Simulation summary

At the r2SCAN meta-GGA level, Sc₃Pt₄ (R3̄, no. 148) shows a 3d-projected electron count per Sc site in the occupied bands of 1.8, a band center ε_3d − EF of occupied Sc states of -3.05 eV, a 5d-projected electron count per Pt site in the occupied bands of 9.1 and a band center ε_5d − EF of occupied Pt states of -3.56 eV. According to r2SCAN meta-GGA, Pd₈Sn₂Sb (Immm, no. 71) has a 5s-projected electron count per Sb site in the occupied bands of 1.6, a band center ε_5s − EF of occupied Sb states of -10.31 eV, a 5p-projected electron count per Sb site in the occupied bands of 3.2 and a band center ε_5p − EF of occupied Sb states of -4.62 eV.